First-principles data

crystal & space group & system & theory & remark & result \\
\hline
Y2S3 & Pnma & Cl on S's site, site 4c at 0.27 0.25 0.19 & r²SCAN with HSE06 band edges & Its formation energy is below zero at every Fermi level, so either the crystal takes up this defect in bulk, or a competing phase that would limit it isn't listed & (0/+) donor level above the valence band 1.43 eV; (0/+) donor level below the conduction band 0.02 eV \\
TaN & P-62m & dilute vanadium dopant on a tantalum site & r2SCAN & - & enthalpy of solution at saturation 0.42 eV; solute relaxation volume -3.1 Å³ per solute atom \\